With r²SCAN, we obtain for the C–Ge complex (C_Si–Ge_Si) in α-quartz SiO2 in P3221, no. 154 (charge 0) a Bader atomic charge at a single O site (distance to defect centre: 0.7 Å) of -1.20 e, a Bader atomic charge at a single O site (distance to defect centre: 1.9 Å) of -1.41 e, a Bader atomic charge at a single O site (distance to defect centre: 2.3 Å) of -1.46 e, a Bader atomic charge at a single O site (distance to defect centre: 2.4 Å) of -1.40 e, a Bader atomic charge at a single O site (distance to defect centre: 2.5 Å) of -1.40 e and a Bader atomic charge at a single O site (distance to defect centre: 2.7 Å) of -1.46 e.